Calculations on monoclinic Sc₈VCu₂ [C2/m] with MACE-MPA-0 (machine-learned potential) yield a volume of 21.0 A^3/atom.